crystal & space group & case & method & remark & result \\
\hline
rhombohedral KIrF$_{6}$ & R$\bar{3}$m & - & hybrid DFT (HSE06) & - & total magnetic moment per atom 0.2 μB per atom \\
Ta2Co5NiAl4 & I4/mmm & - & DFT (LDA) & doubtful: it includes the strain energy of another functional's geometry & formation enthalpy -0.5 eV per atom \\
orthorhombic LaTaN$_{2}$O & Pmc2$_{1}$ & calcium-for-lanthanum substitution (8-fold site), 1 out of 8 & DFT (PBEsol) & doubtful: the moment doesn't fit the electron count, so bands are partly filled on this k-mesh & total magnetic moment per cell 0.778 Bohr magnetons; largest local magnetic moment (spin contribution) 0.084 Bohr magnetons \\
orthorhombic TlSnBr$_{3}$ & Cmcm & - & DFT (r2SCAN) & - & cell parameter a 4.353 Å; length of lattice vector b 14.11 Å; cell length c 11.11 Å \\
monoclinic In$_{5}$AlP$_{3}$Sb$_{3}$ & Cm & tellurium-for-antimony substitution (next to 4 In), 1 out of 9 & hybrid DFT (HSE06) & doubtful: it includes the strain energy of another functional's geometry & substitution energy E$_{sub}$ 0.3 eV \\
tetragonal HfZrNb$_{2}$Sn$_{2}$(100) & I4mm & 4.0 Å slab & DFT (PBEsol) & - & surface energy 2.0 J m-2 \\
Ag3Zn4Al2 & C2/m & neutral Ag vacancy (next to 2 Ag, 4 Al and 6 Zn), 36-atom cell & DFT (LDA) & - & average DOS within approximately ±0.4 eV of the Fermi level 0.326 states/eV per atom \\
In2Al3BAs6 & Cm & Ge substituting for In (site 2 of 2), 1 in 6 & PET-MAD-S 1.6 (machine-learned potential) & - & substitution energy E$_{sub}$ 0.5 eV \\
ThSi2-type YSi$_{2}$ & I4$_{1}$/amd & cerium-for-yttrium substitution, 1 out of 10 & r²SCAN+rVV10 & - & substitution energy E$_{sub}$ -0.3 eV \\
Hf2RhNiCu2Al2 & P-4m2 & neutral Ni vacancy, 32-atom cell & hybrid DFT (HSE06) & - & average DOS within approximately ±0.4 eV of the Fermi level 0.410 states/eV per atom \\
cubic HfFeIrGa(110) & F$\bar{4}$3m & 6.5 Å slab & DFT (r2SCAN) & - & total magnetic moment per atom 0.5 μB per atom \\
monoclinic ZnMoO$_{4}$ & P2/c & titanium-for-zinc substitution, 1 out of 4 & hybrid DFT (HSE06) & - & cell parameter a 4.657 Å; length of lattice vector b 5.737 Å; cell length c 4.918 Å; mean dopant-site bond length (CN = 6) 1.996 Å; volume change per atom -0.397 % \\
trigonal LiCeCu$_{2}$P$_{2}$(11$\bar{2}$0) & P$\bar{3}$m1 & 4.0 Å slab & hybrid DFT (HSE06) & doubtful & electron affinity (EA) 2.7 eV \\
pyrite-type SnO$_{2}$ & Pa$\bar{3}$ & sodium-for-tin substitution, 1 out of 8 & SCAN+rVV10 & - & substitution energy E$_{sub}$ 7.0 eV \\
CaAuGa & - & (100) film, about 8 Å thick, orientation given in the ordered crystal's axes, with barium in place of the outermost calcium & hybrid DFT (HSE06) & - & electron work function 2.1 eV \\
tetragonal ZrAu & P4/mmm & - & rSCAN & doubtful: it includes the strain energy of another functional's geometry & formation enthalpy -0.5 eV per atom \\
F6 Na1 Rb2 Ru1 & Fm-3m & (110)-oriented surface, d_slab = 9.0 Å & r²SCAN+D3(BJ) & - & ionisation energy 4.4 eV \\
B1 PbSe & - & zinc-for-lead substitution, 1 out of 16 & DFT (PBEsol) & - & theoretical HOMO-LUMO energy gap ΔE$_{HL}$ 0.184 eV \\
trigonal CdHgZn$_{4}$S$_{6}$ & P3m1 & neutral interstitial hydrogen atom, supercell of 36 atoms & optB86b-vdW & doubtful: the moment doesn't fit the electron count, so bands are partly filled on this k-mesh & total magnetic moment per cell 0.876 Bohr magnetons; largest local magnetic moment (spin contribution) 0.151 Bohr magnetons \\
Y2ScCu3 & P4/mmm & - & DFT (PBEsol) & - & elastic modulus C$_{33}$ 133.6 GPa; elastic modulus C$_{44}$ 40.17 GPa; isotropic Poisson ratio (VRH) 0.301; isotropic aggregate V$_{P}$ 4.706 km/s; transverse acoustic velocity v$_{T}$ in polycrystalline form 2.509 km/s; θ$_{D}$ from the mean sound velocity 313.5 K \\
orthorhombic ScGe$_{2}$(001) & Cmcm & 5.7 Å slab & r²SCAN+SOC & - & average DOS within approximately ±0.2 eV of the Fermi level 0.518 states/eV per atom \\
rhombohedral AgInSe$_{2}$ & R$\bar{3}$m & lead-for-indium substitution, 1 out of 7 & DFT (r2SCAN) & - & substitution energy E$_{sub}$ 0.4 eV \\
SnS & Cmc21 & sheet, 1 layer & rVV10 & - & cleavage energy E$_{cl}$ 0.5 J m-2 \\
NaLiSeO4 & I-4 & N substituting for O, 25% N & DFT (PBEsol) & - & total magnetic moment per cell 1 Bohr magnetons; largest local magnetic moment (spin contribution) 0.532 Bohr magnetons \\